Relaxed structures from a DFT study of RuCp2 adsorbed on α-cristobalite SiO2(101) with 4.9 NH2 per nm²

They can include metastable forms and reference structures, such as a clean host or a free molecule. Learned potentials proposed many of the starting structures, and made any amorphous part.

A slab (C10H34N8O56RuSi32), relaxed in r2SCAN+rVV10 with the first 40 atoms held:
141
Lattice="12.8567 0 0 -2.0524 12.6918 0 0 0 30" pbc="T T F"
H 7.08 2.814 5
H 3.353 5.987 5
H -0.375 9.16 5
H 8.755 12.333 5
H 1.73 0.184 5.474
H 10.859 3.357 5.474
H 7.132 6.53 5.474
H 3.405 9.703 5.474
O 5.86 1.102 6.332
O 2.133 4.275 6.332
O 11.262 7.448 6.332
O 7.535 10.621 6.332
Si 6.589 2.542 6.355
Si 2.862 5.715 6.355
Si -0.866 8.888 6.355
Si 8.264 12.061 6.355
Si 2.254 0.294 6.843
O 9.267 0.518 6.773
Si 11.383 3.467 6.843
O 5.539 3.691 6.773
Si 7.656 6.64 6.843
O 1.812 6.864 6.773
Si 3.929 9.813 6.843
O 10.941 10.037 6.773
O 0 2.816 6.898
O 9.129 5.989 6.898
O 5.402 9.162 6.898
O 1.675 12.335 6.898
Si 5.232 0.017 7.345
O 2.383 1.84 7.29
Si 1.505 3.19 7.345
O 11.512 5.013 7.29
Si 10.634 6.363 7.345
O 7.785 8.186 7.29
Si 6.907 9.536 7.345
O 4.058 11.358 7.29
O 7.806 2.577 7.414
O 4.078 5.75 7.414
O 0.351 8.923 7.414
O 9.48 12.096 7.414
Si 1.65 8.066 7.849
Si 9.104 1.719 7.852
O 10.408 2.673 7.866
Si 5.376 4.892 7.851
O 6.681 5.845 7.865
O 2.954 9.019 7.866
Si 10.778 11.238 7.853
O -0.774 12.192 7.865
O 5.262 0.653 8.825
O 1.528 3.827 8.826
O 10.665 7.005 8.821
O 6.943 10.179 8.82
O 1.45 7.495 9.348
O 8.903 1.155 9.354
O 5.172 4.325 9.351
O 10.579 10.672 9.355
Si 4.654 0.421 10.296
O 0.171 2.163 10.339
Si 0.936 3.588 10.302
O 9.305 5.349 10.336
Si 10.067 6.776 10.296
O 5.562 8.524 10.316
Si 6.334 9.946 10.289
O 1.814 11.699 10.321
O 3.636 1.625 10.642
O 9.036 7.968 10.64
O 5.308 11.145 10.627
O -0.104 4.772 10.66
Si 9.462 1.324 10.864
Si 5.741 4.5 10.856
Si 2.014 7.672 10.853
Si -1.726 10.835 10.867
O 10.936 0.683 10.994
O 7.216 3.861 10.978
O 3.489 7.038 10.995
O -0.252 10.195 11.008
O 9.572 2.876 11.308
O 5.85 6.053 11.291
O 2.117 9.228 11.291
O -1.618 12.385 11.319
O 5.851 0.438 11.382
Si 12.458 1.081 11.4
O 2.14 3.626 11.378
Si 8.735 4.261 11.391
O 11.281 6.813 11.365
Si 5.016 7.438 11.386
O 7.53 9.973 11.374
Si 1.272 10.611 11.392
Si 3.443 2.754 11.795
Si -0.284 5.923 11.792
Si 8.823 9.091 11.799
Si 5.107 12.264 11.789
O 8.465 0.533 11.868
O 4.751 3.71 11.869
O 1.024 6.878 11.861
O 10.136 10.042 11.872
N 5.252 8.101 12.94
N 1.514 11.265 12.949
N -0.179 1.739 12.96
N 8.95 4.919 12.953
H -0.319 2.737 13.089
H 8.76 5.912 13.076
H 5.084 9.097 13.06
H 1.339 12.259 13.08
N 3.195 2.015 13.313
N -0.524 5.203 13.323
N 8.545 8.343 13.302
N 4.854 11.507 13.296
H 11.52 8.19 13.435
H 11.353 4.999 13.505
H 7.564 8.24 13.543
H 2.221 1.906 13.574
H 2.541 8.842 13.617
H 3.878 11.408 13.56
H 12.298 1.235 13.748
H 8.58 4.401 13.737
H 4.876 7.601 13.734
H 1.179 10.736 13.746
H 3.751 2.325 14.094
H -0.136 5.715 14.106
H 9.107 8.596 14.099
H 5.431 11.757 14.082
H -0.946 10.69 14.326
H 2.035 6.336 14.434
C -1.301 8.49 14.472
C 2.416 8.527 14.641
C -1.086 9.818 14.948
C 2.143 7.196 15.08
H 11.146 6.587 15.585
C 11.361 7.644 15.609
Ru 0.504 8.508 15.702
C 2.511 9.362 15.796
H 2.717 10.422 15.797
C -1.128 9.793 16.375
C 2.062 7.211 16.507
C 11.471 8.449 16.785
C 2.29 8.55 16.95
H -0.998 10.641 17.03
H 1.866 6.359 17.14
H 11.375 8.102 17.802
H 2.297 8.886 17.975

A slab (C10H34N8O56RuSi32), relaxed in r2SCAN+rVV10 with the first 40 atoms held:
141
Lattice="12.8567 0 0 -2.0524 12.6918 0 0 0 30" pbc="T T F"
H 7.08 2.814 5
H 3.353 5.987 5
H -0.375 9.16 5
H 8.755 12.333 5
H 1.73 0.184 5.474
H 10.859 3.357 5.474
H 7.132 6.53 5.474
H 3.405 9.703 5.474
O 5.86 1.102 6.332
O 2.133 4.275 6.332
O 11.262 7.448 6.332
O 7.535 10.621 6.332
Si 6.589 2.542 6.355
Si 2.862 5.715 6.355
Si -0.866 8.888 6.355
Si 8.264 12.061 6.355
Si 2.254 0.294 6.843
O 9.267 0.518 6.773
Si 11.383 3.467 6.843
O 5.539 3.691 6.773
Si 7.656 6.64 6.843
O 1.812 6.864 6.773
Si 3.929 9.813 6.843
O 10.941 10.037 6.773
O 0 2.816 6.898
O 9.129 5.989 6.898
O 5.402 9.162 6.898
O 1.675 12.335 6.898
Si 5.232 0.017 7.345
O 2.383 1.84 7.29
Si 1.505 3.19 7.345
O 11.512 5.013 7.29
Si 10.634 6.363 7.345
O 7.785 8.186 7.29
Si 6.907 9.536 7.345
O 4.058 11.358 7.29
O 7.806 2.577 7.414
O 4.078 5.75 7.414
O 0.351 8.923 7.414
O 9.48 12.096 7.414
Si 10.779 11.239 7.85
Si 9.104 1.719 7.852
O 10.408 2.673 7.865
Si 5.376 4.892 7.852
O 6.681 5.846 7.865
Si 1.649 8.065 7.851
O 2.954 9.018 7.865
O -0.774 12.192 7.865
O 5.267 0.658 8.821
O 1.532 3.822 8.827
O 10.66 6.999 8.826
O 6.938 10.176 8.822
O 10.579 10.669 9.349
O 8.906 1.153 9.353
O 5.176 4.329 9.354
O 1.446 7.497 9.35
Si 4.65 0.432 10.289
O 0.124 2.189 10.329
Si 0.919 3.599 10.297
O 9.285 5.349 10.34
Si 10.059 6.769 10.3
O 5.567 8.533 10.34
Si 6.335 9.956 10.296
O 1.817 11.706 10.316
O 3.63 1.638 10.619
O -0.093 4.81 10.636
O 9.026 7.964 10.643
O 5.309 11.155 10.632
Si 9.451 1.325 10.867
Si 5.73 4.502 10.864
Si 2.009 7.678 10.857
Si -1.719 10.849 10.856
O 10.921 0.677 11.02
O 7.203 3.859 11.002
O 3.483 7.038 10.987
O -0.247 10.212 11.005
O 9.564 2.877 11.307
O 5.842 6.056 11.303
O 2.119 9.233 11.285
O -1.615 12.406 11.289
O 5.84 0.452 11.38
Si 12.447 1.095 11.398
O 2.114 3.613 11.386
Si 8.726 4.261 11.4
O 11.258 6.803 11.381
Si 5.004 7.439 11.393
O 7.545 9.993 11.37
Si 1.281 10.615 11.387
Si 3.427 2.75 11.787
Si -0.291 5.934 11.793
Si 8.84 9.102 11.787
Si 5.089 12.271 11.796
O 8.446 0.542 11.869
O 4.728 3.716 11.868
O 1.014 6.895 11.87
O 10.143 10.062 11.866
N 1.524 11.274 12.942
N -0.163 1.743 12.956
N 8.951 4.915 12.962
N 5.224 8.094 12.957
H -0.342 2.735 13.093
H 8.815 5.914 13.091
H 5.035 9.087 13.079
H 1.356 12.27 13.065
N 3.179 1.988 13.292
N -0.537 5.19 13.308
N 8.603 8.36 13.308
N 4.82 11.515 13.297
H 7.86 11.572 13.368
H 7.622 8.152 13.487
H 3.841 11.415 13.548
H 2.206 1.891 13.562
H 11.346 5.081 13.572
H -1.186 11.964 13.638
H 8.568 4.411 13.748
H 4.849 7.578 13.74
H 1.15 10.772 13.736
H 12.367 1.206 13.75
H 3.764 2.232 14.075
H 0.023 5.492 14.09
H 8.992 8.858 14.098
H 5.394 11.759 14.091
C 7.857 11.794 14.425
H 10.293 1.304 14.466
H 11.134 9.481 14.506
C -1.322 11.671 14.667
C 10.121 0.387 15.011
C -1.613 10.354 15.132
H 7.381 9.82 15.369
C 7.612 10.867 15.485
Ru 9.616 11.697 15.712
H 1.044 0.895 15.785
C -1.226 12.53 15.806
C 10.026 0.252 16.43
C 11.152 10.399 16.558
C 7.688 11.575 16.723
C -1.465 11.745 16.975
H 10.142 1.044 17.153
H 10.942 9.563 17.207
H 7.55 11.152 17.706
H -1.462 12.103 17.992

A slab (C10H34N8O56RuSi32), relaxed in r2SCAN+rVV10 with the first 40 atoms held:
141
Lattice="12.8567 0 0 -2.0524 12.6918 0 0 0 30" pbc="T T F"
H 7.08 2.814 5
H 3.353 5.987 5
H -0.375 9.16 5
H 8.755 12.333 5
H 1.73 0.184 5.474
H 10.859 3.357 5.474
H 7.132 6.53 5.474
H 3.405 9.703 5.474
O 5.86 1.102 6.332
O 2.133 4.275 6.332
O 11.262 7.448 6.332
O 7.535 10.621 6.332
Si 6.589 2.542 6.355
Si 2.862 5.715 6.355
Si -0.866 8.888 6.355
Si 8.264 12.061 6.355
Si 2.254 0.294 6.843
O 9.267 0.518 6.773
Si 11.383 3.467 6.843
O 5.539 3.691 6.773
Si 7.656 6.64 6.843
O 1.812 6.864 6.773
Si 3.929 9.813 6.843
O 10.941 10.037 6.773
O 0 2.816 6.898
O 9.129 5.989 6.898
O 5.402 9.162 6.898
O 1.675 12.335 6.898
Si 5.232 0.017 7.345
O 2.383 1.84 7.29
Si 1.505 3.19 7.345
O 11.512 5.013 7.29
Si 10.634 6.363 7.345
O 7.785 8.186 7.29
Si 6.907 9.536 7.345
O 4.058 11.358 7.29
O 7.806 2.577 7.414
O 4.078 5.75 7.414
O 0.351 8.923 7.414
O 9.48 12.096 7.414
Si 1.65 8.066 7.85
Si 9.103 1.719 7.852
O 10.408 2.672 7.866
Si 5.376 4.893 7.852
O 6.682 5.845 7.866
O 2.954 9.019 7.865
Si 10.777 11.238 7.852
O -0.774 12.191 7.865
O 5.279 0.654 8.822
O 1.527 3.827 8.826
O 10.666 6.997 8.825
O 6.94 10.176 8.823
O 8.898 1.151 9.351
O 5.167 4.334 9.355
O 1.456 7.498 9.351
O 10.569 10.671 9.351
Si 4.663 0.403 10.285
O 0.157 2.164 10.326
Si 0.934 3.583 10.302
O 9.292 5.334 10.324
Si 10.061 6.758 10.296
O 5.588 8.489 10.31
Si 6.341 9.923 10.294
O 1.831 11.678 10.294
O 3.63 1.598 10.616
O 9.032 7.952 10.642
O -0.09 4.774 10.675
O 5.301 11.105 10.652
Si 9.457 1.313 10.861
Si 5.73 4.486 10.864
Si 2.012 7.674 10.86
Si -1.722 10.834 10.858
O 10.932 0.674 10.986
O 7.207 3.851 10.976
O 3.485 7.036 11.009
O -0.248 10.192 10.973
O 9.563 2.864 11.31
O 5.827 6.031 11.338
O 2.114 9.227 11.304
O -1.616 12.385 11.305
O 5.854 0.422 11.376
Si 12.454 1.076 11.388
O 2.142 3.596 11.376
Si 8.727 4.25 11.388
O 11.258 6.784 11.381
Si 5.014 7.434 11.398
O 7.536 9.954 11.38
Si 1.269 10.612 11.376
Si 3.443 2.71 11.783
Si -0.292 5.925 11.805
Si 8.839 9.081 11.796
Si 5.106 12.246 11.795
O 8.464 0.513 11.862
O 4.744 3.674 11.863
O 1.013 6.886 11.861
O 10.147 10.037 11.868
N -0.179 1.737 12.947
N 8.939 4.915 12.946
N 5.243 8.131 12.94
N 1.486 11.297 12.919
H 5.149 9.143 13.013
H 1.337 12.296 13.041
H -0.362 2.728 13.079
H 8.762 5.909 13.068
N 3.202 1.931 13.283
N -0.514 5.23 13.347
N 8.589 8.339 13.311
N 4.863 11.511 13.318
H 2.359 4.918 13.412
H 2.219 1.815 13.516
H 11.373 5.1 13.616
H 7.613 8.225 13.567
H 2.705 8.849 13.64
H 3.887 11.41 13.581
H 12.335 1.215 13.74
H 8.573 4.401 13.734
H 4.766 7.7 13.724
H 1.176 10.789 13.735
H 3.695 2.314 14.077
H 0.034 5.608 14.109
H 4.878 5.595 14.069
H 9.14 8.647 14.097
H 5.413 11.839 14.097
C 2.762 4.962 14.412
H 0.301 7.98 14.457
C 2.419 8.661 14.662
C 4.09 5.347 14.764
C 1.141 8.201 15.1
C 2.064 4.643 15.618
H 1.046 4.291 15.685
Ru 2.662 6.74 15.672
C 3.244 8.839 15.816
H 4.266 9.187 15.814
C 4.209 5.286 16.186
C 1.177 8.089 16.525
C 2.956 4.848 16.715
H 5.093 5.52 16.759
C 2.477 8.485 16.967
H 0.365 7.764 17.157
H 2.726 4.694 17.757
H 2.818 8.512 17.99

A slab (C10H34N8O56RuSi32), relaxed in r2SCAN+rVV10 with the first 40 atoms held:
141
Lattice="12.8567 0 0 -2.0524 12.6918 0 0 0 30" pbc="T T F"
H 7.08 2.814 5
H 3.353 5.987 5
H -0.375 9.16 5
H 8.755 12.333 5
H 1.73 0.184 5.474
H 10.859 3.357 5.474
H 7.132 6.53 5.474
H 3.405 9.703 5.474
O 5.86 1.102 6.332
O 2.133 4.275 6.332
O 11.262 7.448 6.332
O 7.535 10.621 6.332
Si 6.589 2.542 6.355
Si 2.862 5.715 6.355
Si -0.866 8.888 6.355
Si 8.264 12.061 6.355
Si 2.254 0.294 6.843
O 9.267 0.518 6.773
Si 11.383 3.467 6.843
O 5.539 3.691 6.773
Si 7.656 6.64 6.843
O 1.812 6.864 6.773
Si 3.929 9.813 6.843
O 10.941 10.037 6.773
O 0 2.816 6.898
O 9.129 5.989 6.898
O 5.402 9.162 6.898
O 1.675 12.335 6.898
Si 5.232 0.017 7.345
O 2.383 1.84 7.29
Si 1.505 3.19 7.345
O 11.512 5.013 7.29
Si 10.634 6.363 7.345
O 7.785 8.186 7.29
Si 6.907 9.536 7.345
O 4.058 11.358 7.29
O 7.806 2.577 7.414
O 4.078 5.75 7.414
O 0.351 8.923 7.414
O 9.48 12.096 7.414
Si 1.65 8.066 7.85
Si 9.103 1.719 7.852
O 10.408 2.672 7.866
Si 5.376 4.893 7.852
O 6.681 5.845 7.865
O 2.954 9.019 7.866
Si 10.777 11.238 7.852
O -0.774 12.191 7.865
O 5.279 0.652 8.822
O 1.527 3.827 8.827
O 10.666 6.997 8.825
O 6.94 10.174 8.824
O 8.899 1.151 9.351
O 5.169 4.335 9.355
O 1.45 7.5 9.351
O 10.572 10.67 9.351
Si 4.664 0.401 10.285
O 0.16 2.163 10.329
Si 0.937 3.583 10.304
O 9.3 5.333 10.33
Si 10.065 6.758 10.298
O 5.59 8.486 10.312
Si 6.34 9.921 10.295
O 1.834 11.674 10.296
O 3.629 1.593 10.617
O 9.034 7.949 10.647
O -0.088 4.773 10.678
O 5.3 11.102 10.653
Si 9.458 1.312 10.862
Si 5.731 4.486 10.866
Si 2.012 7.673 10.857
Si -1.72 10.832 10.86
O 10.934 0.674 10.986
O 7.21 3.853 10.976
O 3.485 7.03 10.995
O -0.245 10.191 10.977
O 9.562 2.861 11.314
O 5.825 6.03 11.341
O 2.117 9.223 11.308
O -1.614 12.384 11.306
O 5.855 0.421 11.376
Si 12.456 1.075 11.389
O 2.147 3.598 11.376
Si 8.73 4.25 11.391
O 11.266 6.789 11.378
Si 5.009 7.431 11.397
O 7.537 9.953 11.381
Si 1.272 10.609 11.38
Si 3.445 2.707 11.783
Si -0.287 5.926 11.806
Si 8.84 9.081 11.797
Si 5.106 12.244 11.795
O 8.466 0.509 11.862
O 4.748 3.668 11.862
O 1.019 6.884 11.865
O 10.148 10.037 11.868
N -0.178 1.735 12.949
N 8.941 4.913 12.95
N 5.219 8.129 12.941
N 1.493 11.294 12.923
H 5.121 9.14 13.011
H 1.343 12.294 13.044
H -0.36 2.726 13.08
H 8.761 5.906 13.074
N 3.202 1.929 13.284
H 2.634 5.028 13.337
N -0.511 5.235 13.349
N 8.588 8.343 13.315
N 4.861 11.51 13.318
H 2.218 1.811 13.512
H 11.376 5.111 13.621
H 7.612 8.234 13.574
H 3.885 11.408 13.578
H 12.332 1.213 13.741
H 8.579 4.396 13.738
H 4.732 7.696 13.719
H 2.569 8.786 13.659
H 1.18 10.789 13.74
H 3.688 2.319 14.078
H 0.04 5.617 14.106
H 9.142 8.65 14.098
H 5.407 11.842 14.098
H 5.085 5.654 14.271
C 2.944 5.008 14.37
H 0.249 7.908 14.699
C 2.37 8.612 14.705
C 4.234 5.364 14.87
C 1.142 8.143 15.261
H 1.119 4.265 15.432
C 2.136 4.622 15.484
Ru 2.725 6.71 15.712
H 4.303 9.18 15.685
C 3.29 8.817 15.781
C 4.215 5.221 16.292
C 2.918 4.759 16.671
C 1.304 8.052 16.679
H 5.039 5.418 16.96
C 2.632 8.47 17
H 0.554 7.728 17.383
H 2.589 4.547 17.677
H 3.061 8.516 17.988

A slab (C10H34N8O56RuSi32), relaxed in r2SCAN+rVV10 with the first 40 atoms held:
141
Lattice="12.8567 0 0 -2.0524 12.6918 0 0 0 30" pbc="T T F"
H 7.08 2.814 5
H 3.353 5.987 5
H -0.375 9.16 5
H 8.755 12.333 5
H 1.73 0.184 5.474
H 10.859 3.357 5.474
H 7.132 6.53 5.474
H 3.405 9.703 5.474
O 5.86 1.102 6.332
O 2.133 4.275 6.332
O 11.262 7.448 6.332
O 7.535 10.621 6.332
Si 6.589 2.542 6.355
Si 2.862 5.715 6.355
Si -0.866 8.888 6.355
Si 8.264 12.061 6.355
Si 2.254 0.294 6.843
O 9.267 0.518 6.773
Si 11.383 3.467 6.843
O 5.539 3.691 6.773
Si 7.656 6.64 6.843
O 1.812 6.864 6.773
Si 3.929 9.813 6.843
O 10.941 10.037 6.773
O 0 2.816 6.898
O 9.129 5.989 6.898
O 5.402 9.162 6.898
O 1.675 12.335 6.898
Si 5.232 0.017 7.345
O 2.383 1.84 7.29
Si 1.505 3.19 7.345
O 11.512 5.013 7.29
Si 10.634 6.363 7.345
O 7.785 8.186 7.29
Si 6.907 9.536 7.345
O 4.058 11.358 7.29
O 7.806 2.577 7.414
O 4.078 5.75 7.414
O 0.351 8.923 7.414
O 9.48 12.096 7.414
Si 9.103 1.718 7.852
O 10.408 2.672 7.866
Si 5.376 4.892 7.851
O 6.681 5.846 7.866
Si 1.649 8.066 7.852
O 2.954 9.018 7.865
Si 10.778 11.239 7.85
O -0.773 12.191 7.866
O 5.265 0.653 8.825
O 1.549 3.828 8.821
O 10.658 6.998 8.828
O 6.94 10.174 8.823
O 8.897 1.151 9.352
O 5.173 4.324 9.351
O 1.443 7.506 9.353
O 10.575 10.673 9.352
Si 4.668 0.398 10.296
O 0.17 2.144 10.291
Si 0.938 3.568 10.285
O 9.301 5.332 10.334
Si 10.075 6.753 10.308
O 5.585 8.503 10.327
Si 6.345 9.93 10.297
O 1.867 11.654 10.315
O -0.106 4.751 10.625
O 3.627 1.578 10.656
O 9.046 7.94 10.684
O 5.31 11.117 10.65
Si 9.464 1.311 10.86
Si 5.735 4.483 10.86
Si 2.01 7.653 10.862
Si -1.716 10.84 10.857
O 10.94 0.671 10.974
O 7.212 3.846 10.98
O 3.492 7.028 10.966
O -0.243 10.196 10.984
O 9.57 2.861 11.311
O 5.841 6.032 11.315
O 2.095 9.196 11.343
O -1.61 12.389 11.314
O 5.865 0.43 11.382
Si 12.458 1.085 11.378
O 2.131 3.592 11.373
Si 8.732 4.245 11.39
O 11.287 6.774 11.379
Si 5.01 7.421 11.387
O 7.549 9.964 11.373
Si 1.279 10.598 11.395
Si 3.435 2.723 11.794
Si -0.279 5.873 11.784
Si 8.846 9.095 11.81
Si 5.115 12.251 11.799
O 8.477 0.513 11.868
O 4.743 3.68 11.86
O 1.036 6.82 11.852
O 10.155 10.049 11.871
N -0.179 1.776 12.919
N 5.216 8.085 12.947
N 1.471 11.297 12.94
H -0.326 2.777 13.035
N 8.947 4.904 12.952
H 1.379 12.309 13.006
H 8.752 5.894 13.081
H 5.032 9.078 13.069
N 3.189 1.993 13.319
N -0.519 5.106 13.291
H -0.419 8.463 13.264
N 4.861 11.515 13.318
N 8.599 8.405 13.351
H 11.356 4.982 13.521
H 2.213 1.897 13.581
H 7.623 8.282 13.601
H 3.886 11.418 13.583
H 12.357 1.277 13.736
H 8.598 4.38 13.741
H 4.849 7.568 13.733
H 0.968 10.872 13.713
H -1.287 11.942 13.688
H 3.739 2.326 14.096
H -0.031 5.499 14.083
H 9.128 8.796 14.117
H 5.424 11.814 14.098
C -0.335 8.356 14.335
C -1.426 11.774 14.745
H 1.735 9.091 14.776
H 10.555 7.45 14.882
H 9.347 10.969 14.856
C 0.796 8.698 15.138
C 11.51 7.837 15.2
C 10.257 11.248 15.367
H 0.521 12.452 15.62
Ru -0.919 9.907 15.744
C -0.466 12.039 15.77
C -0.848 7.875 16.538
C 0.476 8.41 16.501
C 10.496 11.181 16.776
C -1.042 11.671 17.024
H 11.48 7.551 17.422
H 1.123 8.562 17.351
H 9.8 10.828 17.522
H -0.568 11.752 17.99

A slab (C10H34N8O56RuSi32), relaxed in r2SCAN+rVV10 with the first 40 atoms held:
141
Lattice="12.8567 0 0 -2.0524 12.6918 0 0 0 30" pbc="T T F"
H 7.08 2.814 5
H 3.353 5.987 5
H -0.375 9.16 5
H 8.755 12.333 5
H 1.73 0.184 5.474
H 10.859 3.357 5.474
H 7.132 6.53 5.474
H 3.405 9.703 5.474
O 5.86 1.102 6.332
O 2.133 4.275 6.332
O 11.262 7.448 6.332
O 7.535 10.621 6.332
Si 6.589 2.542 6.355
Si 2.862 5.715 6.355
Si -0.866 8.888 6.355
Si 8.264 12.061 6.355
Si 2.254 0.294 6.843
O 9.267 0.518 6.773
Si 11.383 3.467 6.843
O 5.539 3.691 6.773
Si 7.656 6.64 6.843
O 1.812 6.864 6.773
Si 3.929 9.813 6.843
O 10.941 10.037 6.773
O 0 2.816 6.898
O 9.129 5.989 6.898
O 5.402 9.162 6.898
O 1.675 12.335 6.898
Si 5.232 0.017 7.345
O 2.383 1.84 7.29
Si 1.505 3.19 7.345
O 11.512 5.013 7.29
Si 10.634 6.363 7.345
O 7.785 8.186 7.29
Si 6.907 9.536 7.345
O 4.058 11.358 7.29
O 7.806 2.577 7.414
O 4.078 5.75 7.414
O 0.351 8.923 7.414
O 9.48 12.096 7.414
Si 9.105 1.72 7.85
O 10.408 2.673 7.866
Si 5.376 4.892 7.853
O 6.68 5.846 7.865
Si 1.649 8.065 7.852
O 2.954 9.019 7.865
Si 10.778 11.238 7.851
O -0.774 12.191 7.865
O 5.263 0.658 8.821
O 1.54 3.832 8.82
O 10.663 6.997 8.826
O 6.931 10.172 8.826
O 8.907 1.151 9.35
O 5.178 4.326 9.355
O 1.449 7.501 9.353
O 10.574 10.67 9.35
Si 4.66 0.431 10.295
O 0.151 2.182 10.316
Si 0.927 3.602 10.289
O 9.261 5.355 10.323
Si 10.052 6.768 10.297
O 5.569 8.509 10.337
Si 6.334 9.934 10.301
O 1.843 11.698 10.335
O 3.632 1.626 10.636
O -0.096 4.803 10.625
O 9.037 7.975 10.64
O 5.294 11.12 10.653
Si 9.465 1.329 10.857
Si 5.726 4.491 10.869
Si 2.005 7.672 10.864
Si -1.717 10.847 10.856
O 10.939 0.693 11.006
O 7.199 3.849 11.016
O 3.479 7.03 10.998
O -0.242 10.206 10.982
O 9.567 2.883 11.296
O 5.834 6.041 11.318
O 2.116 9.224 11.305
O -1.606 12.401 11.287
O 5.872 0.467 11.366
Si 12.468 1.093 11.387
O 2.12 3.625 11.377
Si 8.723 4.267 11.396
O 11.247 6.783 11.385
Si 5.001 7.428 11.401
O 7.536 9.972 11.38
Si 1.277 10.608 11.39
Si 3.416 2.745 11.798
Si -0.298 5.92 11.789
Si 8.841 9.102 11.794
Si 5.112 12.267 11.788
O 8.471 0.532 11.859
O 4.727 3.7 11.871
O 1.005 6.883 11.867
O 10.147 10.061 11.869
N -0.144 1.753 12.942
N 8.97 4.925 12.95
N 5.224 8.088 12.96
N 1.494 11.267 12.952
H -0.311 2.75 13.062
H 8.793 5.918 13.084
H 5.085 9.087 13.088
H 1.305 12.259 13.075
N 3.14 1.993 13.299
N -0.546 5.163 13.297
N 8.595 8.361 13.311
N 4.873 11.541 13.317
H 6.11 1.824 13.425
H 2.159 1.889 13.541
H 3.892 11.333 13.493
H 11.338 5.076 13.572
H 7.62 8.252 13.573
H 12.333 1.254 13.734
H 10.049 2.575 13.67
H 4.846 7.584 13.749
H 1.123 10.749 13.737
H 8.652 4.392 13.751
H 3.705 2.243 14.096
H 0.043 5.408 14.076
H 9.152 8.669 14.092
H 5.252 12.054 14.103
H 9.479 0.029 14.281
H 6.556 4.324 14.284
C 6.153 2.135 14.457
C 9.894 2.187 14.665
C 6.401 3.463 14.917
C 9.589 0.833 14.994
H 5.703 0.255 15.592
C 5.941 1.308 15.605
Ru 7.96 2.125 15.685
C 9.979 2.93 15.883
H 10.204 3.982 15.97
C 6.36 3.456 16.345
C 9.478 0.738 16.415
C 6.072 2.124 16.771
C 9.72 2.034 16.966
H 6.512 4.308 16.989
H 7.201 12.536 16.976
H 5.969 1.792 17.792
H 9.71 2.29 18.014
